Simulation summary

compound; method; remark; molar reaction enthalpy ΔrH at T = 298 K [kJ mol⁻¹]
gas-phase ligand-exchange reaction Nb(CH3)3Cl2 + SiH3N(CH3)2 → Nb(N(CH3)2)(CH3)2Cl2 + SiH3CH3; PW6B95-D3(BJ)//ωB97X-D3(BJ); not checked against measurements; -82.9
homogeneous gas-phase reaction of the Mo(N(CH3)2)4 precursor with SiH2Cl2 (silylated product Mo(N(CH3)2)3(SiHCl2), byproduct HN(CH3)2); PW6B95-D3(BJ)//ωB97X-D3(BJ); not checked against measurements; 15.6
metathesis reaction SiH3N(CH3)2 + SiF4 → SiH2FN(CH3)2 + SiHF3 in the gas phase; PW6B95-D3(BJ)//ωB97X-D3(BJ); not checked against measurements; -15.3
W(CH3)6 + SiH4 → W(SiH3)(CH3)5 + CH4 (silylation, gas phase); PW6B95-D3(BJ)//ωB97X-D3(BJ); not checked against measurements; -67.6